First-principles data

[r2SCAN ΔSCF on r2SCAN+rVV10 geometries] pristine Ru(0001), N atom (bonded to C and Ta, and to Ru of the surface) of intact adsorbed Ta(NtBu)(NEt2)3, coverage 0.63 per nm² (remark: its lab check passed, but had no case like this): core-level N 1s binding energy (from the Fermi level, calibrated to one measured line) = 396.68 eV
[HSE06] C-type lanthanum(III) oxide, Nb_{La} defect, on the 24d site with 6 O neighbours at a mean 2.45 Å: distance from the Nb atom to its nearest neighbour, O (charge +2) = 1.95 Å, displacement of the Nb atom from the lattice site (charge +2) = 0.01 Å, distance from the Nb atom to its nearest neighbour, O (charge +1) = 1.99 Å, displacement of the Nb atom from the lattice site (charge +1) = 0.01 Å, distance from the Nb atom to its nearest neighbour, O (charge 0) = 1.93 Å, displacement of the Nb atom from the lattice site (charge 0) = 0.77 Å